Calculated properties

crystal & space group & system & method & remark & result \\
\hline
LiTaRuPb & F$\bar{4}$3m & - & r²SCAN & - & conduction-band effective mass 0.50 m_e \\
Sc2WB6 & P6/mmm & - & rSCAN & doubtful: it includes the strain energy of another functional's geometry & formation energy from the elements -0.8 eV per atom \\
Au & Fm$\bar{3}$m & +1.5% uniaxial strain along [111], other dimensions held & DFT-LDA & - & (ρλ)_ab 8.548 10⁻¹⁶ Ω m²; product of resistivity and electron mean free path along the c direction 8.642 10⁻¹⁶ Ω m² \\
ordered Sc$_{3}$Pt$_{2}$Al$_{0.5}$Ga$_{0.5}$ & C2/m & - & r²SCAN & - & volume 19 Å^3/atom \\
In$_{4}$N$_{3}$P & P$\bar{4}$3m & - & r²SCANh & doubtful: the run may have ended in a false, metastable or unconverged electronic or spin state & theoretical minimum direct band gap 0.209 eV \\
AlB$_{4}$N$_{5}$ & I$\bar{4}$m2 & -2.25% biaxial strain in the (001) plane, other dimensions held & r²SCAN & - & strain-induced change in total energy 18.41 meV/atom; mean in-plane stress σ$_{∥}$ (positive = tensile) -20.51 GPa \\
rocksalt YN & Fm$\bar{3}$m & +3% uniaxial strain along [001] & optB88-vdW & without LO-TO splitting & highest Γ-point phonon frequency 226 cm^-1 \\
RaO & P6$_{3}$/mmc & - & HSE & - & volume 22 Å^3/atom \\